Ta$_{3}$Ir$_{2}$ [P4/mmm] | BLYP | ΔE$_{f}$ -0.46 eV atom⁻¹